Calculated properties

When the aqueous conversion of [Bi(CH3N5)(OH)(H2O)5]²⁺ (distorted pentagonal bipyramidal, singlet, ligand bound by 1 ring N, protonated at ring N) to [Bi(CH3N5)(OH)(H2O)4]²⁺ (pentagonal pyramidal, singlet, ligand bound by 1 ring N, protonated at ring N) (balanced by liquid water; ligand, in any protonation state: 5-aminotetrazolate) is calculated with ωB97M-V/SMD//B3LYP-D4 with no outer waters (remark: not checked against measurements), the standard free energy change ΔG° at 25 °C is -1.0 kJ mol⁻¹. When the aqueous conversion of [Mn(NH3)2(OH)(H2O)3]⁺ (octahedral, sextet) to [Mn(NH3)2(OH)(H2O)]⁺ (tetrahedral, sextet) (reaction balanced with liquid water) is calculated with ωB97M-V/SMD//B3LYP-D4 with 12 explicit outer waters and a learned potential's vibrations (remark: not checked against measurements; unsure by about 10 kJ/mol), the standard free energy change ΔG° at 25 °C is 36.0 kJ mol⁻¹.